{"compound": "Cs2SnCl6(111) (Fm-3m)/MoTe2(0001) (P6_3/mmc) junction", "method": "r²SCAN+rVV10", "separation work [J/m²]": 0.276, "shortest interatomic distance across the interface [Å]": 3.95, "interface dipole [eV]": -0.268}
{"compound": "Pnma GeS(001) on Pca21 HfO2(110), fit 2", "method": "r²SCAN+rVV10", "separation work [J/m²]": 1.22, "shortest interatomic distance across the interface [Å]": 1.85, "interface dipole [eV]": 0.902}
{"compound": "Fm-3m PaN(111) on Imma MgB7(001)", "method": "r²SCAN+rVV10", "remark": "this method failed a lab check: work of separation", "separation work [J/m²]": 3.27}
{"compound": "Ge4As2Te7(0001) (R-3m)/SrGd2O4(001) (Pnma) junction", "method": "r²SCAN+rVV10", "separation work [J/m²]": 0.472, "shortest interatomic distance across the interface [Å]": 2.83, "interface dipole [eV]": 0.132}
{"compound": "W(110) (Im-3m)/LiTa3O8(110) (C2/c) junction", "method": "r²SCAN+rVV10", "remark": "this method failed a lab check: work of separation", "separation work [J/m²]": 1.71}
{"compound": "Pnma La2TiO5(001) on P63/mmc SrIn2P2(0001)", "method": "r²SCAN+rVV10", "separation work [J/m²]": 1.28, "shortest interatomic distance across the interface [Å]": 2.06, "interface dipole [eV]": -1.61}
{"compound": "Nd2O2Se(01-11) (P-3m1)/InSb(110) (F-43m) junction", "method": "r²SCAN+rVV10", "separation work [J/m²]": 0.320, "shortest interatomic distance across the interface [Å]": 2.29, "interface dipole [eV]": -0.830}
{"compound": "ZrB2(10-11) (P6/mmm)/CuTe(001) (Pmmn) junction", "method": "r²SCAN+rVV10", "separation work [J/m²]": 0.843, "shortest interatomic distance across the interface [Å]": 2.38, "contact potential across the interface [eV]": -0.569}
{"compound": "In(001) (I4/mmm)/ScB12(100) (Fm-3m) junction", "method": "r²SCAN+rVV10", "separation work [J/m²]": 1.97, "shortest interatomic distance across the interface [Å]": 2.36, "contact potential across the interface [eV]": -1.06}
{"compound": "Ni3P(101) (I-4)/AlTaO4(010) (Pbcn) junction", "method": "r²SCAN+rVV10", "remark": "this method failed a lab check: work of separation", "separation work [J/m²]": 1.19}
{"compound": "Nb2Se(001) (C2/m)/ZrC(100) (Fm-3m) junction, coincidence cell 2", "method": "r²SCAN+rVV10", "separation work [J/m²]": 1.66, "shortest interatomic distance across the interface [Å]": 2.12, "contact potential across the interface [eV]": -0.355}
{"compound": "I-4 ZnIn2Te4(100) on Pa-3 RuSe2(100)", "method": "r²SCAN+rVV10", "separation work [J/m²]": 0.776, "shortest interatomic distance across the interface [Å]": 2.54, "interface dipole [eV]": 0.295}
{"compound": "F-43m YNiSb(100) on P4/nmm LaSF(001)", "method": "r²SCAN+rVV10", "separation work [J/m²]": 1.22, "shortest interatomic distance across the interface [Å]": 2.33, "interface dipole [eV]": -0.654}
{"compound": "P63/mmc WB2(0001) on R-3m MgCN2(01-12)", "method": "r²SCAN+rVV10", "remark": "this method failed a lab check: work of separation", "separation work [J/m²]": 1.66}
{"compound": "TmAu(110) (Pm-3m)/BaMg2Sb2(10-11) (P-3m1) junction", "method": "r²SCAN+rVV10", "remark": "this method failed a lab check: work of separation", "separation work [J/m²]": 1.04}
{"compound": "Ag(111) (Fm-3m)/Li2O(111) (Fm-3m) junction", "method": "r²SCAN+rVV10", "remark": "this method failed a lab check: work of separation", "separation work [J/m²]": 0.542}
{"compound": "CuPd(110) on top of Hf-ended SrHfO3(010)", "method": "r²SCAN+rVV10", "remark": "this method failed a lab check: a work of adhesion's change between two substrates", "ideal work of separation (W_sep) [J/m²]": 1.43, "W_adh (upper limit 2 × metal surface energy) [J/m²]": 1.43, "equilibrium wetting angle θeq [deg]": 105}
{"compound": "NiSi2(111) (Fm-3m)/TiSi2(111) (Fddd) junction", "method": "r²SCAN+rVV10", "separation work [J/m²]": 1.80, "shortest interatomic distance across the interface [Å]": 2.20, "contact potential across the interface [eV]": 0.0983}
{"compound": "BiOCl(001) (P4/nmm)/InP(100) (F-43m) junction", "method": "r²SCAN+rVV10", "separation work [J/m²]": 0.227, "shortest interatomic distance across the interface [Å]": 3.24, "interface dipole [eV]": -0.308}
{"compound": "Li(111) (Im-3m)/MoS2(0001) (P6_3/mmc) junction", "method": "r²SCAN+rVV10", "remark": "this method failed a lab check: work of separation", "separation work [J/m²]": 1.06}
{"compound": "BaMg2P2(0001) (P-3m1)/GaSb(111)B (F-43m) junction, coincidence cell 2", "method": "r²SCAN+rVV10", "separation work [J/m²]": 1.17, "shortest interatomic distance across the interface [Å]": 2.41, "interface dipole [eV]": -1.52}
{"compound": "Pt(111) (Fm-3m)/Sr4P2O(001) (I4/mmm) junction, coincidence cell 2", "method": "r²SCAN+rVV10", "remark": "this method failed a lab check: work of separation", "separation work [J/m²]": 1.97}
{"compound": "Cu2CdSnS4(001) (I-42m)/MgIn2S4(100) (Fd-3m) junction", "method": "r²SCAN+rVV10", "separation work [J/m²]": 0.417, "shortest interatomic distance across the interface [Å]": 2.19, "interface dipole [eV]": -0.0202}
{"compound": "BaTiO3(110) (P4mm)/AlF3(10-14) (R-3c) junction", "method": "r²SCAN+rVV10", "separation work [J/m²]": 1.37, "shortest interatomic distance across the interface [Å]": 1.82, "interface dipole [eV]": -3.04}
{"compound": "Ni(001) on top of rutile-type TiO2(100)", "method": "r²SCAN+rVV10", "remark": "this method failed a lab check: a work of adhesion's change between two substrates", "ideal work of separation (W_sep) [J/m²]": 1.48, "W_adh (upper limit 2 × metal surface energy) [J/m²]": 1.48, "equilibrium wetting angle θeq [deg]": 119, "expt.": "Ni on TiO2: work of adhesion = 1.76 J/m² (liquid metal, sessile drop)"}
{"compound": "Au(111) (Fm-3m)/Au2O3(010) (Fdd2) junction", "method": "r²SCAN+rVV10", "remark": "this method failed a lab check: work of separation", "separation work [J/m²]": 1.97}
{"compound": "MoS2(0001) (P6_3/mmc)/PbO(100) (Pbcm) junction", "method": "r²SCAN+rVV10", "separation work [J/m²]": 0.353, "shortest interatomic distance across the interface [Å]": 3.61, "interface dipole [eV]": 0.334}
{"compound": "Ag(110) (Fm-3m)/BaTiO3(11-20) (R3m) junction", "method": "r²SCAN+rVV10", "remark": "this method failed a lab check: work of separation", "separation work [J/m²]": 0.873}
{"compound": "Cu(110) (Fm-3m)/InGaP2(100) (P-4m2) [zincblende (110)] junction, coincidence cell 2", "method": "r²SCAN+rVV10", "remark": "this method failed a lab check: work of separation", "separation work [J/m²]": 1.81}
{"compound": "P21/c Co2Al9(001) on Fm-3m Au(100)", "method": "r²SCAN+rVV10", "separation work [J/m²]": 3.11, "shortest interatomic distance across the interface [Å]": 2.49, "contact potential across the interface [eV]": -0.993}
{"compound": "I4/mmm Hf3Te2(001) on Fm-3m Cu(100), fit 3", "method": "r²SCAN+rVV10", "separation work [J/m²]": 0.970, "shortest interatomic distance across the interface [Å]": 2.57, "contact potential across the interface [eV]": -0.408}
{"compound": "Mo2N(101) (I4_1/amd)/W(110) (Im-3m) junction", "method": "r²SCAN+rVV10", "separation work [J/m²]": 5.42, "shortest interatomic distance across the interface [Å]": 2.46, "contact potential across the interface [eV]": -1.38}